DFT results

Within the Bethe-Salpeter equation (on r2SCAN's bands, from G0W0's gap), SiBPO₆ (space group P2₁2₁2₁) (gap: G0W0) is found to have a calculated excitation energy of the lowest bright exciton (using the G0W0 quasiparticle gap) of 10.05 eV.
(H3O)2Sr(SO4)2 (space group R-3) (gap: G0W0) was studied in the Bethe-Salpeter equation (on r2SCAN's bands, from G0W0's gap), where its calculated excitation energy of the lowest bright exciton (using the G0W0 quasiparticle gap) equals 8.56 eV.